Calculations on Si: silicon with 2 Si added, in charge state +2, structure 534862 with DFT-r2SCAN yield an energy referenced to the starting point of -0.88 eV.